First-principles data

With QSGW, we obtain for AlYN2 (space group P3m1, trigonal) (+1.5% uniaxial strain along [1-100]) a calculated smallest valence-to-conduction band gap at the same k-point of 4.087 eV.

Calculations on ScGe2NbO8 (space group I-4m2, tetragonal) with mBJ (remark: doubtful) yield a conduction-band effective mass of 3.21 m_e.

With GAM, we obtain for K2AgSb (space group Cmcm) a calculated band gap Eg of 0.9 eV.

Calculations on Li2AgAsS4 (space group I-42m) (+4.5% biaxial strain in the (100) plane, other dimensions held) with r²SCAN yield a ΔE vs. the undeformed cell of 19.87 meV atom⁻¹ and a ⟨σ∥⟩ (tension positive) of 3.073 GPa.

With r²SCAN+D3(BJ)-ATM, we obtain for Sc2AlF9 (space group P-3m1) (-0.8% biaxial strain in the (0001) plane) a V/N of 15 Å³/atom.

Calculations on calcium selenate (CaSeO4) (space group Pmn21, orthorhombic) with r²SCAN yield a V/N of 14 Å³/atom.

With HSE, we obtain for V6CN2 (space group P312, trigonal) a calculated band gap Eg of 0.0 eV.

With HSE, we obtain for ZnNb2C (space group P63/mmc, hexagonal) a V/N of 14 Å³/atom.